First-principles data

crystal; symmetry; case; theory; result
niobium tungsten vanadium oxide Nb2WVO8; Cmm2; -1.5% (001) biaxial strain; HSEsol; maximum local spin moment 2.058 μB
cobalt zinc oxide CoZnO3; R-3; +1% uniaxial strain parallel to [0001]; DFT (PBEsol); "maximum local spin moment 0.657 μB; strain energy Es 0.362 meV/atom; stress along the uniaxial loading direction (positive for tension) 1.821 GPa"